Computed values

## amorphous InGaZnO4 cooled from the melt at 3 K/ps, Zn atom (bonded to 4 O; 3.27 Å from the defect) at interstitial H (charge +1; as a hydroxyl; nearest metals Zn at 2.5 Å, In at 2.6 Å, Ga at 2.9 Å, Zn at 2.9 Å and Zn at 3.1 Å)
LAK on r2SCAN geometries results
remark: such values missed their lab check; a learned potential made the glass; includes a lasting rearrangement of the glass
⁶⁷Zn quadrupole coupling C_Q (eQV_zz/h): 21.8 MHz